Mn5O8 (C2/m), ion: Cu, by: interstitial, directions: 3 / HSE06 (on a learned potential's structures, which DFT didn't relax again where its forces were small, with any size correction from that potential's own relaxations, and in HSE06's lattice) / Em (Cu_i, 3D, HSE06) 0.89 eV